Calculated properties

We ran PBEsol on a (100)-oriented surface of cobalt aluminum germanide CoAlGe [P4/nmm] (9.7 Å slab) and found that its density of states within about 0.2 eV of the Fermi level is 0.549 states/eV per atom and its largest spin moment on one atom is 0.000 μB.